Relaxed structures from a DFT study of interstitial O near the interface of amorphous Al2O3 on β-Ga2O3(-201)

They can include metastable forms and reference structures, such as a clean host or a free molecule. Learned potentials proposed many of the starting structures, and made any amorphous part.

A periodic cell (Al48Ga60O163, charge -1, net moment 1 μB), relaxed in HSE06:
271
Lattice="10.5862 0 0 0.3246 10.5813 0 0 0 25.3893" pbc="T T T"
Al 0.468 9.97 0.029
Ga 5.972 8.711 0.106
Ga 3.678 6.683 0.214
Ga 7.836 0.17 0.416
Ga 9.877 2.282 0.352
Ga 1.688 4.26 0.45
O 3.375 4.878 0.826
O 5.451 6.963 0.767
O 7.605 9.104 1.029
O 0.987 2.694 1.088
O 0.404 5.544 1.073
O 4.768 9.973 1.107
O 9.599 0.489 1.179
O 3.888 1.931 1.243
O 6.213 4.036 1.161
O 8.396 6.155 1.169
O 6.649 1.449 1.27
O 2.616 7.709 1.297
O 10.49 8.512 1.321
O 1.851 10.447 1.326
O 8.821 3.402 1.431
Ga 6.45 5.906 2.009
Ga 4.339 3.777 2.085
Ga 2.074 1.617 2.234
Ga 8.688 8.046 2.179
Ga 3.221 9.294 2.163
Ga 1.04 7.206 2.253
Ga 5.073 0.805 2.414
Ga 7.269 2.913 2.48
Ga 9.376 4.963 2.482
Ga 10.842 10.122 2.629
O 4.936 5.329 3.114
O 7.114 7.379 3.138
O 2.76 3.227 3.158
O 3.316 0.399 3.299
O 5.504 2.538 3.339
O 9.893 6.726 3.266
O 7.666 4.647 3.368
O 2.076 6.039 3.431
O 4.289 8.195 3.418
O 1.481 8.844 3.415
O 9.25 9.466 3.445
O 0.62 1.094 3.482
O 6.453 10.264 3.512
O 8.323 1.775 3.603
O 10.523 3.941 3.573
Ga 3.785 6.506 3.96
Ga 5.987 8.544 4.015
Ga 10.004 2.278 4.15
Ga 1.659 4.369 4.074
Ga 7.79 0.113 4.158
Ga 9.758 6.872 5.141
Ga 3.196 0.512 5.16
Ga 5.381 2.639 5.201
Ga 7.565 4.757 5.219
Ga 1.38 8.946 5.257
O 4.898 0.948 5.71
O 7.079 3.069 5.75
O 9.271 5.195 5.726
O 0.858 7.265 5.734
O 3.071 9.419 5.739
O 1.505 4.477 5.938
O 3.676 6.592 5.864
O 5.866 8.691 5.896
O 7.684 0.245 5.997
O 2.068 1.702 5.976
O 9.873 2.383 5.998
O 4.231 3.828 5.955
O 6.414 5.943 5.961
O 8.608 8.037 5.955
O 10.788 10.154 5.984
Ga 4.101 8.334 6.941
Ga 0.496 1.126 6.987
Ga 8.102 2.017 7.025
Ga 2.683 3.242 6.986
Ga 10.287 4.131 6.997
Ga 4.858 5.366 6.96
Ga 1.902 6.218 6.963
Ga 7.054 7.472 6.97
Ga 9.227 9.576 6.992
Ga 6.254 10.469 6.976
O 2.52 7.773 7.937
O 9.306 0.766 8.005
O 6.538 1.435 7.995
O 0.915 2.891 7.997
O 8.725 3.566 8.009
O 3.11 5.014 7.996
O 0.345 5.652 7.994
O 5.276 7.106 7.982
O 7.451 9.211 7.99
O 4.705 9.883 7.955
O 1.535 0.04 8.192
O 3.733 2.175 8.207
O 5.9 4.296 8.222
O 8.085 6.395 8.222
O 10.271 8.494 8.2
Ga 3.227 0.492 8.74
Ga 5.409 2.626 8.816
Ga 7.577 4.739 8.838
Ga 9.774 6.83 8.799
Ga 1.373 8.944 8.765
Ga 9.18 0.886 9.874
Ga 0.776 3.019 9.865
Ga 2.999 5.12 9.877
Ga 5.182 7.201 9.861
Ga 7.345 9.333 9.862
O 0.302 1.322 10.381
O 2.488 3.435 10.383
O 6.871 7.647 10.417
O 9.051 9.761 10.374
O 4.69 5.538 10.452
O 3.091 0.593 10.585
O 8.031 2.094 10.631
O 10.208 4.205 10.645
O 4.008 8.394 10.606
O 1.247 9.049 10.613
O 6.189 10.549 10.597
O 5.304 2.743 10.673
O 7.474 4.856 10.701
O 1.83 6.299 10.666
O 9.671 6.951 10.657
Ga 1.341 0.251 11.613
Ga 3.517 2.383 11.641
Ga 4.631 9.957 11.588
Ga 6.489 1.504 11.688
Ga 8.655 3.615 11.71
Ga 0.257 5.728 11.694
Ga 7.891 6.589 11.724
Ga 2.449 7.839 11.651
Ga 10.076 8.706 11.659
Ga 5.718 4.469 11.792
O 4.648 1.102 12.634
O 1.971 1.785 12.611
O 8.521 8.137 12.65
O 2.85 9.565 12.63
O 10.702 10.256 12.608
O 7.592 0.357 12.739
O 4.104 3.923 12.657
O 6.317 6.047 12.712
O 9.743 2.533 12.825
O 6.958 3.231 12.81
O 9.124 5.376 12.782
O 0.666 7.509 12.776
O 5.68 8.885 12.806
O 1.304 4.65 12.861
O 3.454 6.817 12.947
Ga 9.234 0.87 13.38
Ga 0.83 2.973 13.412
Ga 7.361 9.326 13.392
Ga 2.967 5.122 13.479
Ga 5.149 7.257 13.453
Al 4.561 1.113 14.437
Al 2.739 9.674 14.396
Al 9.161 5.431 14.609
Al 0.517 7.63 14.591
O 6.233 1.452 14.68
Al 6.944 3.142 14.759
O 4.391 10.051 14.892
O 1.289 0.221 15.089
O 8.642 3.818 15.124
O 0.194 5.967 15.116
O 2.118 8.201 15.145
O 9.063 1.007 15.197
O 0.799 2.913 15.238
O 5.678 4.406 15.196
O 7.251 9.39 15.235
O 2.908 5.027 15.283
O 8.015 6.622 15.287
O 5.342 7.29 15.301
O 3.534 2.255 15.364
O 9.948 8.755 15.394
Al 6.436 5.946 15.832
Al 1.867 1.645 16.005
Al 7.121 0.569 16.052
Al 4.067 3.854 16.137
Al 5.514 8.963 16.157
Al 10.418 10.374 16.195
Al 9.787 2.783 16.302
Al 8.419 8.229 16.368
O 7.059 2.386 16.535
Al 1.389 5.168 16.479
Al 2.304 8.302 16.943
O 5.567 0.036 16.995
O 0.235 1.341 17.076
O 10.546 4.24 17.223
O 3.923 8.977 17.248
O 8.682 10.327 17.206
O 6.758 8.095 17.345
O 2.643 4.186 17.448
O 6.953 5.254 17.352
O 1.499 6.792 17.364
O 2.638 0.963 17.533
O 1 9.435 17.452
O 8.671 2.407 17.732
O 5.058 3.614 17.722
O 9.291 7.234 17.698
Al 4.092 0.071 17.927
Al 6.994 3.437 18.049
Al 1.115 0.385 18.278
Al 8.122 6.057 18.369
Al 0.311 7.447 18.689
Al 7.935 0.749 18.77
Al 3.783 4.187 18.752
Al 10.129 4.156 18.932
O 8.414 4.483 19.129
Al 6.653 8.419 19.1
O 6.626 1.982 19.153
O 10.727 5.797 19.573
O 2.121 7.964 19.642
O 4.37 0.492 19.656
O 4.161 5.627 19.689
O 7.439 6.943 19.73
O 4.933 8.442 19.701
O 7.587 9.771 19.665
O 9.192 0.722 19.949
O 0.422 2.944 19.895
O 10.311 8.626 19.924
O 1.189 0.207 19.958
O 3.466 3 20.024
Al 3.635 7.256 20.112
Al 5.217 2.121 20.253
Al 1.913 3.134 20.819
Al 9.06 9.669 20.833
Al 4.419 9.786 20.811
Al 10.563 1.321 20.92
Al 1.237 9.139 20.851
O 5.791 3.764 20.989
Al 5.029 5.353 21.349
Al 0.329 5.871 21.307
Al 7.991 6.536 21.366
O 1.661 4.708 21.697
O 4.121 6.937 21.798
O 2.928 9.481 21.783
O 9.25 5.294 21.869
O 8.652 8.073 21.907
O 10.63 10.277 21.941
O 5.408 1.516 21.964
O 1.577 1.877 21.958
O 0.916 7.367 22.014
O 6.425 6.272 22.081
O 5.556 9.37 22.088
O 9.509 2.248 22.271
O 8.159 10.575 22.342
Al 6.173 0.119 22.744
Al 5.604 3.179 22.754
O 4.297 4.474 22.794
Al 5.507 7.692 22.812
Al 8.897 3.781 22.904
Al 9.283 0.673 23.21
Al 2.649 4.793 23.182
O 7.196 3.724 23.495
Al 8.638 8.34 23.645
Al 3.117 9.446 23.563
Al 1.738 1.754 23.677
Al 0.987 7.41 23.74
O 6.933 8.009 23.985
O 3.056 0.57 24.11
O 2.057 3.441 24.16
O 2.207 6.173 24.225
O 9.874 7.084 24.247
O 4.287 8.201 24.193
O 1.544 8.983 24.28
O 0.247 1.059 24.373
O 5.272 2.452 24.405
O 9.742 4.182 24.43
O 9.427 9.759 24.41
O 6.2 10.537 24.502
O 8.262 1.702 24.7
Al 4.497 1.006 25.143
Al 6.824 2.905 25.137
Al 9.591 5.7 25.299

A periodic cell (Al48Ga60O163, charge -2), relaxed in HSE06:
271
Lattice="10.5862 0 0 0.3246 10.5813 0 0 0 25.3893" pbc="T T T"
Ga 5.996 8.666 0.049
Al 0.494 9.924 0.013
Ga 3.712 6.648 0.194
Ga 9.898 2.263 0.332
Ga 7.866 0.11 0.404
Ga 1.719 4.212 0.457
O 3.403 4.84 0.836
O 5.485 6.92 0.751
O 7.612 9.059 1.02
O 1.006 2.654 1.101
O 0.44 5.507 1.08
O 4.789 9.935 1.097
O 9.622 0.441 1.165
O 3.91 1.894 1.234
O 6.236 3.99 1.157
O 8.426 6.103 1.159
O 6.667 1.4 1.266
O 2.649 7.663 1.297
O 10.511 8.467 1.32
O 1.873 10.406 1.325
O 8.844 3.339 1.468
Ga 6.47 5.864 2
Ga 4.361 3.736 2.082
Ga 3.246 9.256 2.145
Ga 2.092 1.575 2.229
Ga 1.063 7.164 2.244
Ga 8.707 8.003 2.16
Ga 5.092 0.762 2.398
Ga 7.283 2.868 2.48
Ga 9.388 4.921 2.484
Ga 10.858 10.082 2.616
O 4.956 5.295 3.114
O 7.134 7.34 3.132
O 2.78 3.188 3.164
O 3.332 0.367 3.293
O 5.517 2.503 3.334
O 9.904 6.689 3.262
O 7.674 4.617 3.366
O 2.091 6.004 3.433
O 4.306 8.163 3.414
O 1.493 8.806 3.411
O 9.264 9.427 3.437
O 0.633 1.053 3.482
O 6.466 10.229 3.511
O 8.331 1.735 3.614
O 10.538 3.909 3.581
Ga 3.8 6.474 3.952
Ga 6.004 8.507 4.006
Ga 10.017 2.242 4.141
Ga 1.676 4.333 4.073
Ga 7.804 0.07 4.155
Ga 9.756 6.857 5.131
Ga 3.194 0.496 5.15
Ga 5.38 2.622 5.194
Ga 7.563 4.743 5.213
Ga 1.377 8.931 5.249
O 4.896 0.933 5.704
O 7.077 3.056 5.744
O 9.269 5.182 5.723
O 0.853 7.25 5.729
O 3.068 9.405 5.731
O 4.231 3.814 5.95
O 1.507 4.463 5.936
O 3.679 6.576 5.858
O 5.866 8.671 5.888
O 7.682 0.225 5.992
O 2.067 1.689 5.97
O 9.874 2.367 5.991
O 6.413 5.93 5.958
O 8.605 8.023 5.95
O 10.784 10.139 5.978
Ga 4.099 8.32 6.93
Ga 0.492 1.115 6.983
Ga 8.1 2.006 7.016
Ga 2.681 3.23 6.986
Ga 10.285 4.119 6.991
Ga 4.857 5.354 6.96
Ga 1.899 6.206 6.955
Ga 7.05 7.46 6.972
Ga 9.222 9.564 6.992
Ga 6.251 10.456 6.969
O 2.517 7.762 7.927
O 4.698 9.873 7.943
O 9.299 0.758 7.997
O 6.534 1.426 7.987
O 0.91 2.884 7.993
O 8.72 3.557 8.002
O 3.108 5.008 7.991
O 0.341 5.641 7.991
O 5.271 7.099 7.981
O 7.442 9.201 7.986
O 1.532 0.029 8.178
O 3.734 2.164 8.199
O 5.901 4.285 8.218
O 8.081 6.383 8.219
O 10.269 8.479 8.187
Ga 3.222 0.483 8.737
Ga 5.408 2.616 8.818
Ga 7.574 4.728 8.844
Ga 9.769 6.821 8.798
Ga 1.371 8.935 8.756
Ga 9.154 0.895 9.867
Ga 0.755 3.032 9.865
Ga 2.985 5.135 9.874
Ga 5.165 7.213 9.864
Ga 7.318 9.348 9.862
O 9.036 9.762 10.345
O 0.277 1.333 10.363
O 2.472 3.448 10.364
O 4.677 5.547 10.444
O 6.856 7.658 10.411
O 3.059 0.608 10.573
O 8.009 2.111 10.616
O 10.183 4.215 10.642
O 3.987 8.41 10.594
O 1.232 9.054 10.596
O 6.146 10.565 10.567
O 5.288 2.759 10.668
O 7.46 4.869 10.702
O 1.813 6.311 10.662
O 9.653 6.959 10.653
Ga 1.32 0.277 11.599
Ga 3.481 2.407 11.64
Ga 10.054 8.714 11.642
Ga 4.606 9.971 11.59
Ga 6.456 1.521 11.688
Ga 8.634 3.622 11.722
Ga 0.236 5.74 11.697
Ga 7.868 6.606 11.73
Ga 2.425 7.861 11.651
Ga 5.707 4.482 11.801
O 4.603 1.122 12.61
O 1.923 1.828 12.595
O 4.082 3.946 12.648
O 2.826 9.599 12.615
O 10.687 10.262 12.575
O 7.567 0.338 12.652
O 6.293 6.067 12.707
O 8.501 8.154 12.655
O 9.715 2.535 12.842
O 6.952 3.246 12.811
O 1.279 4.657 12.85
O 9.106 5.396 12.782
O 0.647 7.536 12.765
O 5.66 8.893 12.805
O 3.439 6.844 12.935
Ga 9.196 0.854 13.342
Ga 7.337 9.352 13.408
Ga 0.789 2.993 13.464
Ga 2.937 5.15 13.46
Ga 5.13 7.269 13.48
Al 4.536 1.147 14.42
Al 2.699 9.766 14.38
O 6.211 1.431 14.603
Al 9.168 5.468 14.609
Al 0.486 7.692 14.587
Al 6.954 3.113 14.806
O 4.365 10.085 14.865
O 1.277 0.356 15.038
O 8.912 0.826 15.111
O 0.193 6.029 15.091
O 2.069 8.303 15.126
O 8.669 3.874 15.161
O 5.694 4.423 15.225
O 3.514 2.305 15.337
O 0.786 3.062 15.291
O 2.924 5.098 15.259
O 7.993 6.622 15.311
O 5.328 7.291 15.324
O 7.219 9.386 15.251
O 9.903 8.761 15.438
Al 6.432 5.943 15.899
Al 7.119 0.615 16.021
Al 1.815 1.75 15.985
Al 4.058 3.892 16.112
Al 5.478 9.008 16.141
Al 10.289 10.44 16.233
Al 8.393 8.175 16.349
O 7.163 2.366 16.458
Al 9.741 3.087 16.544
Al 1.427 5.265 16.482
Al 2.232 8.434 16.929
O 5.521 0.07 16.992
O 0.069 1.475 17.069
O 3.862 9.07 17.212
O 10.631 4.467 17.31
O 1.489 6.901 17.337
O 6.72 8.109 17.33
O 8.635 10.471 17.281
O 2.694 4.264 17.413
O 6.996 5.221 17.432
O 0.956 9.597 17.397
O 2.553 1.079 17.527
O 5.052 3.573 17.692
O 9.252 7.272 17.745
Al 4.015 0.15 17.893
Al 6.937 3.332 17.891
O 8.775 3.158 18.11
Al 1.01 0.525 18.266
Al 8.003 6.218 18.452
Al 3.797 4.194 18.739
Al 0.338 7.372 18.743
Al 7.823 0.641 18.879
Al 9.991 4.217 19.009
O 6.608 1.949 19.098
Al 6.513 8.498 19.072
O 4.335 0.53 19.638
O 0.382 5.779 19.627
O 2.125 7.993 19.634
O 4.816 8.518 19.643
O 8.576 5.145 19.718
O 4.186 5.63 19.668
O 7.166 7.065 19.732
O 7.514 9.759 19.721
O 1.162 0.243 19.932
O 0.379 2.962 19.941
O 10.328 8.622 19.895
O 9.15 0.687 19.967
O 3.458 3.01 20.006
Al 3.628 7.253 20.101
Al 5.21 2.116 20.232
Al 1.901 3.132 20.811
Al 1.246 9.154 20.826
Al 9.062 9.57 20.835
Al 4.385 9.816 20.798
Al 10.535 1.325 20.913
O 5.805 3.725 20.961
Al 8.072 6.306 21.146
Al 5.085 5.338 21.317
Al 0.407 5.831 21.361
O 1.742 4.672 21.743
O 4.2 6.929 21.763
O 8.696 7.922 21.807
O 2.921 9.495 21.781
O 5.464 1.485 21.939
O 10.647 10.235 21.928
O 1.592 1.861 21.954
O 6.518 6.176 22.044
O 0.985 7.356 22.027
O 5.554 9.345 22.046
O 9.417 5.237 22.064
O 9.508 2.18 22.296
O 8.184 10.447 22.358
Al 6.191 0.066 22.721
Al 5.659 3.155 22.738
Al 5.61 7.637 22.736
O 4.372 4.464 22.801
Al 8.969 3.732 22.952
Al 9.311 0.592 23.206
Al 2.723 4.734 23.206
O 7.248 3.672 23.508
Al 8.688 8.255 23.538
Al 3.16 9.4 23.55
Al 1.764 1.709 23.664
Al 1.037 7.37 23.745
O 6.983 7.978 23.935
O 3.084 0.528 24.1
O 2.115 3.384 24.181
O 2.263 6.129 24.233
O 9.927 7.031 24.25
O 4.344 8.161 24.171
O 1.598 8.938 24.296
O 0.276 1.01 24.37
O 5.297 2.41 24.388
O 9.468 9.676 24.389
O 9.792 4.063 24.522
O 6.21 10.492 24.481
O 8.276 1.634 24.699
Al 4.518 0.969 25.128
Al 6.844 2.846 25.132
Al 9.634 5.65 25.295

A periodic cell (Al48Ga60O163, charge -2), relaxed in HSE06:
271
Lattice="10.5862 0 0 0.3246 10.5813 0 0 0 25.3893" pbc="T T T"
Ga 5.977 8.699 0.103
Ga 3.684 6.679 0.185
Ga 9.905 2.3 0.287
Ga 1.707 4.266 0.338
Ga 7.875 0.151 0.433
O 3.383 4.869 0.812
O 5.455 6.956 0.787
O 1.02 2.707 1.04
O 7.613 9.093 1.041
O 0.409 5.525 1.058
O 4.771 9.955 1.12
O 9.634 0.483 1.165
O 3.893 1.915 1.226
O 6.228 4.014 1.155
O 8.405 6.128 1.153
O 6.672 1.417 1.294
O 2.636 7.692 1.303
O 10.499 8.5 1.321
O 1.871 10.432 1.304
O 8.845 3.377 1.433
Ga 6.467 5.891 1.995
Ga 4.346 3.771 2.059
Ga 2.087 1.622 2.192
Ga 1.05 7.186 2.217
Ga 8.707 8.034 2.171
Ga 3.229 9.286 2.158
Ga 5.088 0.795 2.396
Ga 7.285 2.899 2.467
Ga 9.398 4.947 2.455
Ga 10.862 10.119 2.6
O 4.949 5.317 3.113
O 7.135 7.367 3.146
O 2.78 3.216 3.159
O 3.329 0.402 3.292
O 5.514 2.535 3.33
O 9.903 6.72 3.255
O 7.682 4.643 3.356
O 2.081 6.042 3.433
O 4.301 8.197 3.43
O 1.498 8.849 3.407
O 9.272 9.465 3.446
O 0.64 1.095 3.463
O 6.462 10.264 3.525
O 8.334 1.777 3.616
O 10.534 3.942 3.575
Ga 3.795 6.503 3.94
Ga 6.003 8.54 4.006
Ga 10.024 2.273 4.136
Ga 1.675 4.364 4.054
Ga 7.806 0.11 4.151
Ga 3.206 0.536 5.142
Ga 9.769 6.894 5.122
Ga 5.39 2.659 5.182
Ga 7.575 4.779 5.198
Ga 1.392 8.971 5.241
O 4.904 0.975 5.716
O 7.083 3.097 5.75
O 9.277 5.222 5.723
O 0.861 7.295 5.734
O 3.078 9.449 5.745
O 1.514 4.497 5.927
O 3.684 6.612 5.858
O 5.879 8.714 5.896
O 7.7 0.267 5.996
O 2.08 1.722 5.976
O 9.89 2.401 5.991
O 4.245 3.847 5.955
O 6.431 5.967 5.958
O 8.628 8.063 5.958
O 10.81 10.178 5.994
Ga 4.866 5.395 6.948
Ga 1.915 6.246 6.946
Ga 4.112 8.365 6.933
Ga 0.516 1.15 6.992
Ga 8.118 2.043 7.009
Ga 2.693 3.266 6.978
Ga 10.303 4.157 6.979
Ga 7.067 7.503 6.964
Ga 9.245 9.604 6.993
Ga 6.266 10.498 6.97
O 2.534 7.8 7.939
O 9.323 0.801 8.007
O 6.553 1.465 7.997
O 0.928 2.923 7.995
O 8.739 3.593 7.999
O 3.115 5.043 7.987
O 0.357 5.681 7.988
O 5.285 7.141 7.977
O 7.466 9.249 7.992
O 4.723 9.911 7.966
O 1.559 0.075 8.216
O 3.739 2.202 8.212
O 5.909 4.331 8.214
O 8.102 6.435 8.215
O 10.288 8.535 8.216
Ga 3.253 0.52 8.77
Ga 5.416 2.662 8.801
Ga 7.59 4.776 8.81
Ga 9.793 6.864 8.795
Ga 1.397 8.974 8.778
Ga 9.197 0.938 9.872
Ga 0.795 3.069 9.863
Ga 2.987 5.175 9.864
Ga 5.178 7.272 9.852
Ga 7.351 9.39 9.863
O 0.317 1.376 10.383
O 2.503 3.489 10.389
O 4.684 5.6 10.419
O 6.874 7.703 10.401
O 9.048 9.827 10.393
O 5.862 0.013 10.615
O 3.131 0.653 10.624
O 8.037 2.138 10.64
O 10.221 4.262 10.633
O 4.012 8.457 10.616
O 1.268 9.104 10.63
O 5.302 2.792 10.661
O 7.483 4.911 10.669
O 1.836 6.364 10.664
O 9.683 7.013 10.655
Ga 1.357 0.307 11.629
Ga 4.645 10.001 11.642
Ga 6.478 1.555 11.671
Ga 3.535 2.44 11.675
Ga 8.666 3.685 11.679
Ga 5.701 4.555 11.726
Ga 0.262 5.794 11.697
Ga 7.89 6.66 11.714
Ga 2.463 7.893 11.68
Ga 10.09 8.76 11.669
O 1.972 1.853 12.607
O 8.516 8.217 12.634
O 10.695 10.327 12.588
O 4.725 1.203 12.721
O 4.119 3.997 12.658
O 6.316 6.105 12.672
O 2.877 9.633 12.66
O 7.52 0.459 12.819
O 9.723 2.593 12.817
O 6.928 3.34 12.759
O 1.308 4.704 12.84
O 9.121 5.453 12.763
O 0.686 7.566 12.796
O 5.686 8.916 12.829
O 3.476 6.863 12.953
Ga 9.212 0.921 13.359
Ga 0.818 3.034 13.403
Ga 7.359 9.376 13.431
Ga 2.96 5.179 13.489
Ga 5.173 7.28 13.509
Al 2.792 9.763 14.438
Al 4.657 1.254 14.546
Al 6.887 3.444 14.589
Al 9.127 5.55 14.602
Al 0.56 7.677 14.637
O 4.447 10.183 14.917
O 6.287 1.806 14.984
O 8.572 3.919 15.049
O 1.306 0.305 15.073
O 10.763 6.003 15.119
O 9.05 0.986 15.167
O 0.745 2.984 15.217
O 2.155 8.288 15.175
O 5.698 4.612 15.277
O 2.869 5.078 15.285
O 8.001 6.751 15.259
O 5.332 7.401 15.33
O 7.25 9.524 15.258
O 3.528 2.368 15.369
O 9.98 8.819 15.373
Al 1.827 1.734 16.009
Al 7.295 0.734 16.128
Al 4.075 3.961 16.143
Al 6.501 6.176 16.071
Al 9.642 2.789 16.221
Al 5.529 9.088 16.176
Al 10.503 10.397 16.194
Al 8.434 8.351 16.399
Al 1.347 5.196 16.516
O 5.598 0.162 17.035
O 0.094 1.405 17.011
O 7.951 2.317 17
Al 2.29 8.403 17.008
O 8.67 10.252 17.246
O 10.487 4.173 17.271
O 1.444 6.863 17.318
O 6.688 8.056 17.302
O 3.924 9.089 17.255
O 7.159 5.269 17.432
O 2.595 1.082 17.525
O 2.696 4.287 17.475
O 1.02 9.575 17.467
O 9.268 7.313 17.618
O 5.135 3.6 17.683
Al 4.054 0.17 17.92
Al 7.021 3.439 18.107
Al 1.041 0.671 18.409
Al 8.534 5.866 18.491
Al 10.81 7.512 18.631
Al 3.854 4.148 18.772
Al 7.755 0.499 18.863
Al 10.226 3.771 19.034
O 8.483 4.078 19.037
O 6.595 1.89 19.15
Al 6.642 8.184 19.1
O 0.696 2.235 19.346
O 10.303 5.967 19.438
O 2.1 7.807 19.621
O 4.346 0.428 19.671
O 4.284 5.582 19.682
O 7.546 6.765 19.706
O 4.926 8.302 19.717
O 7.518 9.584 19.704
O 9.127 0.648 19.915
O 10.27 8.623 19.906
O 3.465 2.946 19.988
O 1.547 10.525 19.969
Al 3.606 7.133 20.157
Al 5.172 2.067 20.276
Al 1.796 3.16 20.719
O 0.173 3.949 20.687
Al 1.227 8.96 20.828
Al 4.388 9.676 20.774
Al 0.042 1.124 20.871
Al 9.053 9.591 20.869
O 5.797 3.707 20.988
Al 0.315 5.65 21.151
Al 5.07 5.308 21.373
Al 8.024 6.528 21.393
O 2.071 4.85 21.558
O 4.108 6.863 21.845
O 2.92 9.345 21.783
O 1.548 1.845 21.87
O 0.849 7.239 21.928
O 8.635 8.078 21.929
O 10.594 10.2 21.949
O 5.394 1.481 21.981
O 9.178 5.334 21.996
O 6.433 6.289 22.052
O 5.521 9.327 22.087
O 9.489 2.166 22.258
O 8.124 10.542 22.344
Al 6.141 0.07 22.741
Al 5.657 3.139 22.762
Al 8.941 3.741 22.845
Al 5.5 7.653 22.812
O 4.467 4.493 22.915
Al 2.784 4.812 23.122
Al 9.261 0.637 23.185
O 7.244 3.674 23.497
Al 3.106 9.396 23.547
Al 1.735 1.744 23.587
Al 0.972 7.335 23.646
Al 8.636 8.306 23.664
O 6.928 7.975 23.998
O 3.042 0.538 24.071
O 2.097 3.433 24.062
O 2.21 6.131 24.222
O 4.281 8.165 24.212
O 1.526 8.915 24.242
O 0.267 1.034 24.344
O 9.877 7.059 24.253
O 5.304 2.403 24.414
O 9.783 4.105 24.434
O 9.421 9.737 24.417
O 6.166 10.488 24.5
O 8.266 1.665 24.714
Al 4.479 0.979 25.114
Al 6.85 2.874 25.125
Al 9.597 5.656 25.269
Al 0.485 9.951 25.376
